DFT results

InGaSe3 (P63/mmc), on the lattice of InGaS3 | DFT (PBE) | total density of states (TDOS) at EF: 0.024 states/eV per atom
hexagonal molybdenum mononitride (P63/mmc), +2% biaxial strain parallel to (0001), zero out-of-plane strain | revPBE | total density of states (TDOS) at EF: 0.429 states/eV per atom | strain energy Es: 19.16 meV/atom | mean in-plane stress σ∥ (positive = tensile): 13.94 GPa